Computed values

## SiI₂(ads) on IrSi(011) (b < a < c setting) with outermost Si layer
detailed balance with unit sticking on rev-vdW-DF2 results
remark: this method missed its lab check on binding energies
common logarithm of the desorption rate coefficient k_des in s⁻¹ at 200 °C: -17.0
common logarithm of the desorption rate coefficient k_des in s⁻¹ at 300 °C: -11.0
common logarithm of the desorption rate coefficient k_des in s⁻¹ at 400 °C: -6.8

## SiHCl₃ adsorbed on δ-Ni₂Si(100) (b < a < c setting) with Ni termination
detailed balance with unit sticking on r2SCAN+rVV10//rev-vdW-DF2 results
remark: the same calculation in rev-vdW-DF2 missed its lab check on binding energies; some starts fell apart, so it may be short-lived
common logarithm of the desorption rate coefficient k_des in s⁻¹ at 200 °C: -2.3
common logarithm of the desorption rate coefficient k_des in s⁻¹ at 300 °C: 1.0
common logarithm of the desorption rate coefficient k_des in s⁻¹ at 400 °C: 3.2

## Ru(101̄5) surface with adsorbed Ru(acac)3, acac: acetylacetonate
detailed balance with unit sticking on r2SCAN+rVV10//rev-vdW-DF2 results
remark: the same calculation in rev-vdW-DF2 missed its lab check on binding energies
common logarithm of the desorption rate coefficient k_des in s⁻¹ at 200 °C: -46.3
common logarithm of the desorption rate coefficient k_des in s⁻¹ at 300 °C: -34.3
common logarithm of the desorption rate coefficient k_des in s⁻¹ at 400 °C: -25.9

## CH₃ on Al-terminated Al₃Ti(110)
detailed balance with unit sticking on r2SCAN+rVV10//rev-vdW-DF2 results
remark: the same calculation in rev-vdW-DF2 missed its lab check on binding energies
common logarithm of the desorption rate coefficient k_des in s⁻¹ at 200 °C: -2.4
common logarithm of the desorption rate coefficient k_des in s⁻¹ at 300 °C: 0.7
common logarithm of the desorption rate coefficient k_des in s⁻¹ at 400 °C: 2.8

## AlI3 adsorbed on Al/Sc-terminated Al3Sc(111)
detailed balance with unit sticking on RPBE//rev-vdW-DF2 results
remark: the same calculation in rev-vdW-DF2 missed its lab check on binding energies
common logarithm of the desorption rate coefficient k_des in s⁻¹ at 200 °C: 4.0
common logarithm of the desorption rate coefficient k_des in s⁻¹ at 300 °C: 6.1
common logarithm of the desorption rate coefficient k_des in s⁻¹ at 400 °C: 7.6

## Si-terminated TiSi(210) (lattice constants b < c < a) with adsorbed C₂H₄
detailed balance with unit sticking on r2SCAN+rVV10//rev-vdW-DF2 results
remark: the same calculation in rev-vdW-DF2 missed its lab check on binding energies
common logarithm of the desorption rate coefficient k_des in s⁻¹ at 200 °C: 7.8
common logarithm of the desorption rate coefficient k_des in s⁻¹ at 300 °C: 9.3
common logarithm of the desorption rate coefficient k_des in s⁻¹ at 400 °C: 10.4

## SiF₂I₂ on Si-terminated Mo₃Si(110)
detailed balance with unit sticking on r2SCAN+rVV10//rev-vdW-DF2 results
remark: the same calculation in rev-vdW-DF2 missed its lab check on binding energies; some starts fell apart, so it may be short-lived
common logarithm of the desorption rate coefficient k_des in s⁻¹ at 200 °C: 0.0
common logarithm of the desorption rate coefficient k_des in s⁻¹ at 300 °C: 2.9
common logarithm of the desorption rate coefficient k_des in s⁻¹ at 400 °C: 4.9

## CH2NH adsorbed on Si-terminated C49-TiSi2(021) (axes a < c < b)
detailed balance with unit sticking on rev-vdW-DF2 results
remark: this method missed its lab check on binding energies; the surface itself rearranges
common logarithm of the desorption rate coefficient k_des in s⁻¹ at 200 °C: -1.6
common logarithm of the desorption rate coefficient k_des in s⁻¹ at 300 °C: 1.8
common logarithm of the desorption rate coefficient k_des in s⁻¹ at 400 °C: 4.1